{"formula": "BaMgF2Cl2", "sg": "Cm", "case": "O substituting for Cl (site 2 of 4), 1 in 8", "xc": "r²SCAN", "remark": "doubtful: it includes the strain energy of another functional's geometry", "substitution energy [eV]": 2.00}
{"formula": "SnSi3O8", "sg": "Cmmm", "case": "neutral Si vacancy (site 2 of 2), 24-atom cell, from the pure elements", "xc": "r²SCAN", "energy of formation [eV]": 14.32}